DFT results

Al3Cu3Ru [R3m, #160], uniaxial [11-20] strain of -1% by PBEsol -> density of electronic states g(E) within roughly 0.2 eV on either side of the Fermi level 0.555 states/eV per atom, E_strain 0.472 meV/atom, stress along the uniaxial loading direction (positive for tension) -1.192 GPa